Compound  Symmetry  Theory  Remark  E_form [eV/atom]
LaFe₂PN  Cmcm  DFT-LDA  doubtful: it includes the strain energy of another functional's geometry  -1.08
BaY₃Ru  Pmma  PET-MAD-S 1.6 (machine-learned potential)  -  -0.16
InGaCrAlO₆  R3  DFT-LDA  -  -2.35
Zr₂Cu₃Al  Fmmm  AM05  doubtful: it includes the strain energy of another functional's geometry  -0.24
MnFe₂Ni₂  P4/mmm  DFT (PBEsol)  doubtful: it relaxed to a cell whose proportions differ from the given one's by over 8%  -0.01
BaSr₃Zn₂  C2/m  HSE06 hybrid DFT  doubtful: it includes the strain energy of another functional's geometry  -0.10
CoPt₃Se₆  R3̄  PET-OMat-S (machine-learned potential)  -  -0.25
Rh₂AgSn₄  R3̄m  HSE06 hybrid DFT  doubtful: it includes the strain energy of another functional's geometry  -0.40